Ba$_{6}$N$_{3}$Br$_{2}$Cl [C2/m]
functional: r2SCAN+rVV10
electron DOS effective mass: 1.3 m_0
effective density of states in the conduction band at 300 K: 3.6e+19 per cm³
energy difference between the first and second conduction bands: 0.40 eV
hole effective mass: 2.1 m_0
hole DOS effective mass: 5.0 m_0
valence band effective density of states N$_{v}$ at 300 K: 2.8e+20 per cm³

Sn$_{2}$Na$_{2}$KBr$_{7}$ [Imm2]
functional: r2SCAN+rVV10
electron DOS effective mass: 0.70 m_0
effective density of states in the conduction band at 300 K: 1.5e+19 per cm³
energy difference between the first and second conduction bands: 0.02 eV
hole effective mass: 0.19 m_0
hole DOS effective mass: 0.57 m_0
valence band effective density of states N$_{v}$ at 300 K: 1.1e+19 per cm³

NaTa(AsO4)2 [C2/m]
functional: r2SCAN
electron DOS effective mass: 2.1 m_0
effective density of states in the conduction band at 300 K: 7.8e+19 per cm³
energy difference between the first and second conduction bands: 0.83 eV
hole effective mass: 3.7 m_0
hole DOS effective mass: 10 m_0
valence band effective density of states N$_{v}$ at 300 K: 8.5e+20 per cm³

WCaO$_{4}$ [I4$_{1}$/a]
functional: r2SCAN
electron DOS effective mass: 3.7 m_0
effective density of states in the conduction band at 300 K: 1.8e+20 per cm³
energy difference between the first and second conduction bands: 0.16 eV
hole effective mass: 3.2 m_0
hole DOS effective mass: 6.4 m_0
valence band effective density of states N$_{v}$ at 300 K: 4.1e+20 per cm³

C$_{7}$HClKNO$_{4}$ [P2$_{1}$/c]
functional: r2SCAN+rVV10
electron DOS effective mass: 6.4 m_0
effective density of states in the conduction band at 300 K: 4.1e+20 per cm³
energy difference between the first and second conduction bands: 0.00 eV
hole effective mass: 9.3 m_0
hole DOS effective mass: 8.9 m_0
valence band effective density of states N$_{v}$ at 300 K: 6.7e+20 per cm³

Cs2ScF5 [P4/mmm]
functional: r2SCAN
electron DOS effective mass: 9.3 m_0
effective density of states in the conduction band at 300 K: 7.1e+20 per cm³
energy difference between the first and second conduction bands: 0.00 eV
hole effective mass: 17 m_0
hole DOS effective mass: 10 m_0
valence band effective density of states N$_{v}$ at 300 K: 8.2e+20 per cm³

BeN$_{2}$H$_{6}$Cl$_{2}$ [P2$_{1}$/c]
functional: r2SCAN+rVV10
electron DOS effective mass: 0.46 m_0
effective density of states in the conduction band at 300 K: 7.8e+18 per cm³
energy difference between the first and second conduction bands: 1.08 eV
hole effective mass: 7.0 m_0
hole DOS effective mass: 8.9 m_0
valence band effective density of states N$_{v}$ at 300 K: 6.7e+20 per cm³

C$_{4}$H$_{16}$Cl$_{4}$CuN$_{2}$O$_{2}$ [C2/c]
functional: r2SCAN+rVV10
electron DOS effective mass: 18 m_0
effective density of states in the conduction band at 300 K: 2e+21 per cm³
spacing of the two lowest conduction bands in the spin channel of the CBM: 0.00 eV
energy separation to the opposite-spin conduction band minimum: 3.95 eV
hole effective mass: 9.0 m_0
hole DOS effective mass: 4.9 m_0

SrHfTeO6 [P-31c]
functional: r2SCAN
electron DOS effective mass: 0.73 m_0
effective density of states in the conduction band at 300 K: 1.6e+19 per cm³
energy difference between the first and second conduction bands: 0.09 eV
hole effective mass: 4.5 m_0
hole DOS effective mass: 7.2 m_0
valence band effective density of states N$_{v}$ at 300 K: 4.9e+20 per cm³

K2Li2ThTe4 [C2/m]
functional: r2SCAN+rVV10
electron DOS effective mass: 1.7 m_0
effective density of states in the conduction band at 300 K: 5.5e+19 per cm³
energy difference between the first and second conduction bands: 0.87 eV
hole effective mass: 1.0 m_0
hole DOS effective mass: 2.9 m_0
valence band effective density of states N$_{v}$ at 300 K: 1.3e+20 per cm³

YDy$_{2}$TbN$_{4}$ [P2/m]
functional: r2SCAN
electron DOS effective mass: 0.56 m_0
effective density of states in the conduction band at 300 K: 1e+19 per cm³
energy difference between the first and second conduction bands: 0.00 eV
hole effective mass: 0.50 m_0
hole DOS effective mass: 1.2 m_0
valence band effective density of states N$_{v}$ at 300 K: 3.2e+19 per cm³

PdTl$_{2}$Rb$_{2}$O$_{6}$ [C2/m]
functional: r2SCAN
electron DOS effective mass: 0.54 m_0
effective density of states in the conduction band at 300 K: 1e+19 per cm³
energy difference between the first and second conduction bands: 0.67 eV
hole effective mass: 2.4 m_0
hole DOS effective mass: 3.7 m_0
valence band effective density of states N$_{v}$ at 300 K: 1.8e+20 per cm³

C6H15Cu6NS5 [P-1]
functional: r2SCAN+rVV10
electron DOS effective mass: 1.1 m_0
effective density of states in the conduction band at 300 K: 2.9e+19 per cm³
energy difference between the first and second conduction bands: 0.90 eV
hole effective mass: 3.5 m_0
hole DOS effective mass: 4.9 m_0
valence band effective density of states N$_{v}$ at 300 K: 2.7e+20 per cm³

MnB$_{2}$F$_{8}$ [C2/m]
functional: r2SCAN+U+rVV10
electron DOS effective mass: 12 m_0
effective density of states in the conduction band at 300 K: 1e+21 per cm³
spacing of the two lowest conduction bands in the spin channel of the CBM: 0.00 eV
energy separation to the opposite-spin conduction band minimum: 0.16 eV
hole effective mass: 11 m_0
hole DOS effective mass: 15 m_0

Cr$_{3}$SBr$_{7}$ [P3m1]
functional: r2SCAN+U+rVV10
electron DOS effective mass: 3.3 m_0
effective density of states in the conduction band at 300 K: 1.5e+20 per cm³
spacing of the two lowest conduction bands in the spin channel of the CBM: 0.00 eV
energy separation to the opposite-spin conduction band minimum: 1.17 eV
hole effective mass: 3.5 m_0
hole DOS effective mass: 4.8 m_0

ZnCaK$_{2}$As$_{2}$ [Ibam]
functional: r2SCAN+rVV10
electron DOS effective mass: 0.21 m_0
effective density of states in the conduction band at 300 K: 2.5e+18 per cm³
energy difference between the first and second conduction bands: 0.44 eV
hole effective mass: 1.1 m_0
hole DOS effective mass: 2.2 m_0
valence band effective density of states N$_{v}$ at 300 K: 8e+19 per cm³

LuKPo$_{2}$ [P6$_{3}$/mmc]
functional: r2SCAN+rVV10
electron DOS effective mass: 1.4 m_0
effective density of states in the conduction band at 300 K: 4e+19 per cm³
energy difference between the first and second conduction bands: 0.14 eV
hole effective mass: 0.48 m_0
hole DOS effective mass: 1.2 m_0
valence band effective density of states N$_{v}$ at 300 K: 3.3e+19 per cm³

Fe$_{3}$BO$_{3}$F$_{3}$ [P6$_{3}$/m]
functional: r2SCAN+U
electron DOS effective mass: 0.53 m_0
effective density of states in the conduction band at 300 K: 9.8e+18 per cm³
spacing of the two lowest conduction bands in the spin channel of the CBM: 0.38 eV
hole effective mass: 35 m_0
hole DOS effective mass: 42 m_0
valence band effective density of states N$_{v}$ at 300 K: 6.8e+21 per cm³

TiYO$_{3}$ [Cc]
functional: r2SCAN+U
electron DOS effective mass: 3.6 m_0
effective density of states in the conduction band at 300 K: 1.7e+20 per cm³
spacing of the two lowest conduction bands in the spin channel of the CBM: 0.07 eV
hole effective mass: 42 m_0
hole DOS effective mass: 19 m_0
valence band effective density of states N$_{v}$ at 300 K: 2.1e+21 per cm³

RhLiNa$_{2}$H$_{6}$ [P-3m1]
functional: r2SCAN
electron DOS effective mass: 1.3 m_0
effective density of states in the conduction band at 300 K: 3.6e+19 per cm³
energy difference between the first and second conduction bands: 1.37 eV
hole effective mass: 6.2 m_0
hole DOS effective mass: 14 m_0
valence band effective density of states N$_{v}$ at 300 K: 1.3e+21 per cm³

BaCoO3 [Cmcm]
functional: r2SCAN+U
electron DOS effective mass: 3.0 m_0
effective density of states in the conduction band at 300 K: 1.3e+20 per cm³
spacing of the two lowest conduction bands in the spin channel of the CBM: 0.54 eV
hole effective mass: 9.8 m_0
hole DOS effective mass: 14 m_0
valence band effective density of states N$_{v}$ at 300 K: 1.4e+21 per cm³

K3BN2 [R-3c]
functional: r2SCAN
electron DOS effective mass: 0.47 m_0
effective density of states in the conduction band at 300 K: 8.2e+18 per cm³
energy difference between the first and second conduction bands: 1.86 eV
hole effective mass: 8.4 m_0
hole DOS effective mass: 16 m_0
valence band effective density of states N$_{v}$ at 300 K: 1.6e+21 per cm³

CH$_{3}$ClN$_{4}$O$_{4}$ [P2$_{1}$/c]
functional: r2SCAN+rVV10
electron DOS effective mass: 16 m_0
effective density of states in the conduction band at 300 K: 1.6e+21 per cm³
energy difference between the first and second conduction bands: 0.00 eV
hole effective mass: 16 m_0
hole DOS effective mass: 23 m_0
valence band effective density of states N$_{v}$ at 300 K: 2.8e+21 per cm³

KLuZnS3 [Cmcm]
functional: r2SCAN
electron DOS effective mass: 0.77 m_0
effective density of states in the conduction band at 300 K: 1.7e+19 per cm³
energy difference between the first and second conduction bands: 0.31 eV
hole effective mass: 0.83 m_0
hole DOS effective mass: 1.4 m_0
valence band effective density of states N$_{v}$ at 300 K: 4.4e+19 per cm³